r2SCAN gives Ga₂AlP₃ (gallium aluminum phosphide) (P3m1) (ε_biax = -1% in the (0001) plane) an energy relative to the unstrained cell of 2.810 meV/atom and a mean in-plane stress, positive in tension of -2.134 GPa.